First-principles data

hexagonal dinickel phosphide, (10-10) surface plane, 5.0 Å thick film / PET-OMat-S (machine-learned potential) / specific surface energy: 1.4 J/m²
CHfN2Ti2 in P-3m1, no. 164, (10-10) surface plane, 10.7 Å thick film / optB88-vdW / workfunction: 3.8 eV
OSSc2Se in P6_3mc, no. 186 / SevenNet-0 (machine-learned potential) / G_VRH: 33.98 GPa / Hill Young's modulus EH: 90.58 GPa / elastic stiffness coefficient c11: 147.7 GPa / elastic stiffness coefficient c12: 83.80 GPa / elastic stiffness coefficient c13: 52.01 GPa / elastic stiffness coefficient c33: 146.5 GPa
Si3Sn in P1, no. 1 / MACE-MPA-0 (machine-learned potential) (remark: doubtful) / mixing energy relative to Si and Sn in the R-3 structure: 117.0 meV/atom
C54 TiGe2 in Fddd, (100) surface, 4.9 Å film / revPBE (remark: doubtful: it includes the strain energy of another functional's geometry) / specific surface energy: 0.8 J/m²
SnSi3Ge4 in Pmm2 / PBE / computed ε(lowest unoccupied) − ε(highest occupied): 0.183 eV
Ge4TiV in F222, no. 22, (110) surface plane, 4.3 Å thick film / LDA / electronic density of states near the Fermi level (within about 0.2 eV): 0.537 states/eV per atom
silver bismuth sulphide in R-3m, no. 166, (11-20) surface plane, 6.0 Å thick film / MACE-MPA-0+D3(BJ) (machine-learned potential) / specific surface energy: 0.8 J/m²
Ta2V3CN4 in I4/mmm, (110) surface, 6.3 Å film / PBEsol / workfunction: 3.4 eV
L12 FePd3 in Pm-3m, no. 221, (111) surface plane, 4.4 Å thick film / PBEsol / mean nearest-neighbor separation: 2.554 Å / separation of the film's two opposite outermost atomic planes: 2.238 Å / shortest interatomic distance: 2.554 Å
Ge2Si3 in P-1, no. 2, arsenic replacing silicon (next to 3 Ge and 1 Si), site fraction 1/18 / r2SCAN (remark: doubtful: it includes the strain energy of another functional's geometry) / substitutional energy: 0.6 eV
cubic dimagnesium germanide, (111) surface plane, 7.4 Å thick film / rSCAN / IP: 3.5 eV
O8Sn3Zr in I-42m, no. 121 / MACE-MPA-0 (machine-learned potential) / V/N: 12 Å^3/atom
B2NP in R3m, no. 160, (11-20) surface plane, 8.7 Å thick film / HSE06 / IP: 5.4 eV
O5Pb2Te in C2/c, no. 15, neutral oxygen vacancy (site 2 of 3), 32-site supercell / PBEsol / mean outward relaxation of the nearest neighbours around the defect: -0.116 Å / largest displacement magnitude among host-lattice atoms: 0.424 Å
chromium(III) tantalate in I4_1md, no. 109 / PBEsol / V/N: 11 Å^3/atom